Computed values

MgAuF5 (space group P-1), neutral Au-on-Mg antisite, 28-atom cell
functional: HSE06
theoretical maximum gap around the Fermi energy: 2.340 eV
theoretical energy of the lowest unoccupied state relative to the highest occupied state: 2.340 eV
total spin magnetic moment of the cell: 1 Bohr magnetons
largest atomic spin magnetic moment: 0.696 Bohr magnetons

(11-20)-oriented Ga4InNAs4 surface (space group #160), d_slab = 5.9 Å
functional: HISS
remark: doubtful: it includes the strain energy of another functional's geometry
γ_surf: 0.77 J m-2

(100)-oriented Au3Sc surface (space group #59), d_slab = 7.2 Å
functional: r²SCAN
work function φ: 4.41 eV

ZnHgPbS3 (space group #5)
functional: r²SCAN
volume per atom: 23.3 Å³/atom

(100)-oriented TiWNb2O8 surface (space group #65), d_slab = 6.8 Å
functional: HSEsol
mean density of states in a window of roughly ±0.2 eV centred on E_F: 0.243 states/eV per atom

ZnPd2PtSc4 (space group #166), tantalum substituting for scandium (14-fold site), 1 out of 16
functional: r2SCAN+SOC
mean density of states in a window of roughly ±0.4 eV centred on E_F: 0.674 states/eV per atom

gamma-TiAl (space group P4/mmm), Cr substituting for Al, 1 in 16
functional: r2SCAN+rVV10
substitution energy: 1.49 eV

Co4Fe (space group #87)
functional: r2SCAN+rVV10
remark: doubtful: it includes the strain energy of another functional's geometry
formation energy from the elements: -0.10 eV atom⁻¹

ZnCo4Hf5 (space group #123)
functional: MACE-MPA-0 (machine-learned potential)
volume per atom: 16.1 Å³/atom

RbH4VO2F4 (space group #15), neutral hydrogen vacancy (site 1 of 2), cell size N_atoms = 24
functional: r²SCAN
total spin magnetic moment of the cell: 3 Bohr magnetons
largest atomic spin magnetic moment: 1.581 Bohr magnetons

(100)-oriented Cu2YbSi2 surface (space group #139), d_slab = 7.8 Å
functional: PBEsol
γ_surf: 1.69 J m-2

(11-20)-oriented BiInAuNi3 surface (space group #156), d_slab = 8.8 Å
functional: r²SCAN
mean NN distance: 2.601 Å
height difference between the highest and lowest nuclei in the film: 7.827 Å
shortest nearest-neighbor distance: 2.562 Å

(010)-oriented PtY2Si surface (space group #38), d_slab = 4.0 Å
functional: HSE12+SOC
remark: doubtful: this k-mesh is coarse for a metal
electron affinity: 1.76 eV

Al2ScAg3O6 (space group #12)
functional: MACE-MPA-0+D3(BJ) (machine-learned potential)
volume per atom: 12.1 Å³/atom

HfTiMoCu (space group P4mm), (110) surface, 4.6 Å film
functional: r2SCAN+SOC
work function φ: 4.21 eV

(010)-oriented Sn4NiPd surface (space group #14), d_slab = 10.4 Å
functional: r²SCAN
mean NN distance: 2.589 Å
height difference between the highest and lowest nuclei in the film: 9.043 Å
shortest nearest-neighbor distance: 2.512 Å

SrAuZn2Sn (space group I4mm), (100) surface, 8.9 Å film
functional: HSE06
remark: doubtful
work function φ: 3.23 eV

Cu2RbCs3P2 (space group #6), silicon substituting for phosphorus (10-fold site), 1 out of 8
functional: HSE06
theoretical maximum gap around the Fermi energy: 0.912 eV
theoretical energy of the lowest unoccupied state relative to the highest occupied state: 0.912 eV
total spin magnetic moment of the cell: 1 Bohr magnetons
largest atomic spin magnetic moment: 0.207 Bohr magnetons

PdTiMg (space group #129), neutral titanium vacancy, 54-atom supercell, referenced to the pure elements
functional: PBEsol
remark: doubtful
formation energy E_f: 3.39 eV

1T-TaS2 (space group P-3m1), Na substituting for Ta, 11.1% Na
functional: PBEsol
mean density of states in a window of roughly ±0.4 eV centred on E_F: 0.354 states/eV per atom

CuNiSr2, thin (10-10)-oriented layer, film thickness ~7 Å, plane indexed on the ordered lattice, Co replacing the outermost Cu atoms
functional: PBEsol
largest atomic spin magnetic moment: 1.669 Bohr magnetons

SnGeTe2 (space group R3m)
functional: PET-OMat-S (machine-learned potential)
remark: doubtful: it includes the strain energy of another functional's geometry
formation energy from the elements: -0.16 eV atom⁻¹

(11-20)-oriented Cu2SrSe2 surface (space group #164), d_slab = 8.2 Å
functional: r2SCAN+D3(BJ)
electron affinity: 2.44 eV

(001)-oriented Co3Ru2 surface (space group #71), d_slab = 12.6 Å
functional: HISS
remark: doubtful: the run may have ended in a false, metastable or unconverged electronic or spin state
work function φ: 3.84 eV

GaP (space group P42/mnm), (001) surface, 7.7 Å film
functional: HSE12s
ionisation energy: 6.01 eV
experiment: GaP (F-43m): ionisation energy = 6.01 eV

CsAcTe2 (space group R-3m), (11-20) surface, 9.7 Å film
functional: HSE06
theoretical E_gap: 2.61 eV

HgCd2Mg3S6 (space group #156), gold substituting for mercury, 1 out of 4
functional: r2SCAN+D4
substitution energy: 1.36 eV

tungsten monoboride, thin (100)-oriented layer, thickness ≈ 10 Å, Fe substituted for the outermost W
functional: HSE06
remark: doubtful
work function φ: 4.25 eV

CrNaF6 (space group #225)
functional: SevenNet-l3i5 (machine-learned potential)
Hill-averaged shear modulus G_H: 5.75 GPa
E_VRH: 15.80 GPa
elastic modulus C11: 46.19 GPa
elastic modulus C12: 8.07 GPa
elastic modulus C44: 1.79 GPa
VRH Poisson's ratio: 0.373

Hf2Ru6C (space group Fm-3m)
functional: r²SCAN
lattice parameter along the a axis: 7.965 Å
volumetric mass density: 12.82 g/cc
mean NN distance: 2.217 Å
mean nearest-neighbour (NN) distance of hafnium for a coordination number of 12: 2.817 Å

Mg2AuZn3 (space group Fmmm), neutral Au-on-Mg antisite (next to 2 Au, 2 Mg and 10 Zn), 36-atom cell
functional: r²SCAN
average outward relaxation of the first-neighbor shell around the defect: -0.022 Å
largest displacement of a host atom: 0.102 Å

AgLaSb (space group #194), germanium substituting for antimony, 1 out of 12
functional: HSE06
remark: doubtful: it includes the strain energy of another functional's geometry
substitution energy: 0.87 eV